Simulation summary

Ga–As bond cleavage in Ga(OH)2(H2O)-AsH2 (a cluster model of GaAs) by H2SO4 in aqueous solution, explicit solvation by 3 further H2O, 1 mol/L etchant with its constituents already together, a pathway other than the lowest identified, initiated by coordination of the new group to the metal
functional: LC-ωPBE-D3(BJ)/SMD//B3LYP-D4
remark: this method missed its lab check; the vibrations don't confirm a saddle; the metal has fewer neighbors than in many solids, so may react far more easily than its film; the metal may hold too few waters; ωB97M-V's barriers on metals are below measured ones
overall free-energy barrier ΔG‡ (25 °C, largest climb from the reactants or any earlier minimum): 62.4 kJ mol⁻¹

Ge(OH)3-NHGe(OH)3 + HCl reaction in water (Ge–N cleavage, cluster model of an oxidized Ge nitride surface), with 3 extra water molecules treated explicitly, 1 mol L⁻¹ preassembled etchant, via an associative pathway
functional: ωB97M-V/SMD//B3LYP-D4
remark: this method missed its lab check
overall free-energy barrier ΔG‡ (25 °C, largest climb from the reactants or any earlier minimum): 25.3 kJ mol⁻¹
per-bond log10 TST rate (rate in s⁻¹) for 1 M preassociated etchant at T = 25 °C: 8.4